Computed values

Calculations on Mg2Zn3Se2Te3 (No. 160) with DFT-HSE06 yield a volume of 28.1 Å³/atom.

Calculations on a V_Mn[0] center in FrMnSb (No. 129) (24-atom supercell, referenced to the pure elements) with DFT-HSE06 (remark: doubtful: it includes the strain energy of another functional's geometry) yield a formation energy of 2.45 eV.

With DFT-PBEsol, we obtain for a V_Sc[0] center in ScRhNi4 (No. 216) (24-atom supercell, referenced to the pure elements) a formation energy of 5.28 eV.

With DFT-HSE06, we obtain for a (11-20) slab of LiVSe2 (No. 160) (film thickness 6.7 Å) an electron affinity of 4.49 eV.